rock salt AlN by r²SCAN+D3(BJ) -> energy relative to wurtzite 152.1 meV atom⁻¹
ZnO (P63/mmc) by DFT (LDA) (remark: doubtful: it includes the strain energy of another functional's geometry) -> energy relative to wurtzite 298.1 meV atom⁻¹
cubic GaN by DFT-PBEsol -> energy relative to wurtzite 5.84 meV atom⁻¹
hexagonal BN (No. 187) by DFT (r2SCAN) (remark: doubtful: it includes the strain energy of another functional's geometry) -> energy relative to wurtzite 2696 meV atom⁻¹
4H-ZnS, initial symmetry P63mc, configuration 2 by DFT-PBEsol (remark: doubtful: it includes the strain energy of another functional's geometry) -> energy relative to wurtzite -1.29 meV atom⁻¹
CdS (P63/mmc) by SevenNet-0 (machine-learned potential) -> energy relative to wurtzite 163.0 meV atom⁻¹
AlSb by WC (remark: doubtful: it includes the strain energy of another functional's geometry) -> energy relative to wurtzite -5.49 meV atom⁻¹
B1 GaP by SevenNet-l3i5 (machine-learned potential) -> energy relative to wurtzite 359.4 meV atom⁻¹
hexagonal InN (No. 187), initially P$\bar{6}$m2 by PET-OMat-S (machine-learned potential) (remark: doubtful: it includes the strain energy of another functional's geometry) -> energy relative to wurtzite 356.3 meV atom⁻¹
WC-type NbN (P-6m2) by PET-OMAD-S (machine-learned potential) -> energy relative to wurtzite -471.3 meV atom⁻¹
zinc-blende CdTe (F-43m) by r²SCAN+D3(BJ) -> energy relative to wurtzite -3.26 meV atom⁻¹
zinc-blende CdSe (F-43m) by DFT-PBE (remark: doubtful: it includes the strain energy of another functional's geometry) -> energy relative to wurtzite -1.51 meV atom⁻¹